| formula | space group | case | functional | remark | surface energy γ [J m⁻²] | lab value |
|---|---|---|---|---|---|---|
| ZrTiN2 (11-20) surface | P-6m2 | 4.6 Å thick film | PET-OMat-S (machine-learned potential) | - | 2.10 | - |
| B1 CaTe (001) surface | - | 15.7 Å thick film | DFT (PBEsol) | - | 0.35 | - |
| Cu | Fm-3m | (110) surface, 7.5 Å film | r2SCAN+rVV10 | - | 2.14 | Cu (Fm-3m): mean surface energy = 1.65 J/m² (solid-vapor) |
| BaPb3 (0001) surface | R-3m | 5.7 Å thick film | PET-MAD-S 1.6 (machine-learned potential) | - | 0.28 | - |
| GeSiC (010) surface | C2/m | 5.1 Å thick film | r2SCAN meta-GGA | doubtful: it includes the strain energy of another functional's geometry | 1.33 | - |
| IrCoSi2 (001) surface | P21 | 9.2 Å thick film | DFT (PBE) | - | 1.48 | - |
| α-MoSi2 (001) surface | - | 3.9 Å thick film | DFT (PBE) | doubtful: it includes the strain energy of another functional's geometry | 2.28 | - |
| Zn2SSe (11-20) surface | P3m1 | 5.9 Å thick film | DFT (PBE) | - | 0.32 | - |